Crystal, System, Functional, Remark, Lower limit of the common logarithm of the Ru(0001)-to-SiO2 uptake-rate ratio at 150 °C, "Upper bound for the uptake rate on Ru(0001) relative to that on SiO2, as log10, at 150 °C"
clean Ru(0001) compared with amorphous SiO2 with an OH density of 4.1 nm⁻², "initial uptake of (2,4-dimethylpentadienyl)(ethylcyclopentadienyl)ruthenium with no inhibitor, p_precursor = 10 Pa", transition-state theory on optB88-vdW//r2SCAN+rVV10 (no better than guessing on published processes), "r2SCAN+rVV10 missed its lab check on sticking probabilities; first steps on ideal surfaces, not a film's selectivity; one patch of a glass that a learned potential made; the limits are for a further step that takes 1 s or no time; the slab has a lower form; this approach missed its lab check on selectivity; uptake on Ru(0001) may be too high; uptake on SiO2 is rough", 0.0, 4.3